Task: estimate the HSE06-D3(BJ)//r2SCAN+rVV10 with a ωB97M-V cluster correction result for the reaction O-SiMe2Cl* + H2O → O-SiMe2(OH)* + HCl (co-reactant's ligand exchange; following O-H* + SiMe2Cl2 → O-SiMe2Cl* + HCl; the grafted Si is bonded to one O of the surface) on α-cristobalite SiO2(101) slab with 4.9 single Si–OH groups per square nanometer of surface (simulation cell of area 1.63 nm²) (remark: not checked against measurements).
Answer: reactant adsorption energy (negative if bound) -0.71 eV, net energy change from isolated reactants to isolated products -0.15 eV, reaction energy ΔE from non-interacting reactants to adsorbed products, desorption not included -0.57 eV and desorption energy E_des of the gaseous product 0.43 eV

Task: estimate the G0W0@ωB97X-D3(BJ)//ωB97X-D3(BJ) result for gaseous MoCp2Me2 (name: bis(cyclopentadienyl)dimethylmolybdenum) (remark: not checked against measurements).
Answer: vertical ionization energy from occupied level 7 (counted from the HOMO, degenerate levels as one) 12.1 eV, vertical ionization energy from occupied level 8 (counted from the HOMO, degenerate levels as one) 13.0 eV, vertical ionization energy from occupied level 9 (counted from the HOMO, degenerate levels as one) 13.2 eV, vertical ionization energy from occupied level 10 (counted from the HOMO, degenerate levels as one) 13.5 eV, vertical ionization energy from occupied level 11 (counted from the HOMO, degenerate levels as one) 13.8 eV and vertical ionization energy from occupied level 12 (counted from the HOMO, degenerate levels as one) 14.0 eV

Task: estimate the DFT-r2SCAN result for an O monovacancy complexed with Be-site Li in wurtzite beryllium monoxide (P63mc, No. 186) (charge -1, atom: Be with 3 O at 1.66 to 1.69 Å, 1.6 Å from the defect) (remark: leaves out electrons in basins with no nucleus).
Answer: ground-state partial charge on beryllium from Bader analysis 1.37 e and Be Bader charge variation ΔQ with respect to the perfect lattice -0.35 e

Task: estimate the BEEF-vdW on rev-vdW-DF2 geometries result for an ordered monolayer of the amine C10H6F17N (R-NH2 → RNH2*, R = 1H,1H,2H,2H-perfluorodecyl) on (111) face of bare silver (grafting density 2.32 molecules/nm², 1 per simulation cell) (remark: not checked against measurements).
Answer: grafting energy per molecule from the vapour onto the ungrafted surface (favourable when negative) -1.11 eV and bare-substrate work function 4.63 eV

Task: estimate the DD-RSH-CAM result for an Au interstitial in zinc-blende GeSi (F-43m, No. 216) (remark: a lower state may be missing; a less sure level; unreliable, as a larger cell changes the relaxation energy greatly; this method missed its lab check on levels).
Answer: lattice relaxation energy for hole capture by the 0 charge state 0.11 eV

Task: estimate the DFT-r2SCAN result for H_O in a-GaSnO (Ga:Sn = 1:1) (mean of the values at the individual sites) (remark: a learned potential made the glass; not checked against measurements; leaves out levels buried in the valence band, so may be too shallow; some of its traps are shallow in r2SCAN, and may ionise in a larger cell).
Answer: filled Kohn-Sham defect level relative to the conduction band minimum, charge -1 -0.26 eV

Q: What does PBEsol ΔSCF on r2SCAN+rVV10 geometries give for an N atom (in C6H17N2Si; bonded to 2 C and Si, and to Si of the surface; N-C 1.49 to 1.50 Å, N-Si 2.14 Å, N-surface Si 1.80 Å) of reacted SiMe2(NMe2)2 (split into C6H17N2Si (on N and Si) and H (on N)) on bare β-Si3N4 (0001) surface (coverage 0.67 × 10¹⁴ cm⁻²) (remark: not checked against measurements; the surface is metastable, as it has a lower form; other products may be lower)?
A: The change in N 1s binding energy from that of N bonded to one Si and 2 C in bis(dimethylamino)dimethylsilane vapour is 1.44 eV.

Task: estimate the rev-vdW-DF2 result for SiH3SiH2/Mo3Si(110) (Si termination, PF3 precoverage 3.7 nm⁻²) (A = 1.35 nm²) (remark: this method missed its lab check on clean surfaces; the layer rearranges into a higher form than its reference, and a lower one may exist; an adsorbate has partly split).
Answer: E_ads − E_ads(clean surface), positive if weaker 0.73 eV